formula & space group & theory & C44 [GPa] & Poisson's ratio (Hill) & longitudinal acoustic velocity (polycrystalline average) [km/s] & polycrystalline transverse sound velocity [km/s] & Debye characteristic temperature from elastic data [K] \\
\hline
SrPbSn & P6$_{3}$/mmc & MACE-MPA-0 (machine-learned potential) & 19.76 & 0.333 & 2.631 & 1.317 & 135.1 \\